{"compound": "alpha-Ti₃Au", "space_group": "#221", "method": "MS-B86bl", "N(E) within ~0.2 eV of E_F [states/eV per atom]": 1.501, "mean magnitude of the group velocity on the Fermi surface [10⁵ m/s]": 1.897}
{"compound": "LaAgSb2", "space_group": "P4/nmm", "method": "PBEsol", "N(E) within ~0.2 eV of E_F [states/eV per atom]": 0.264}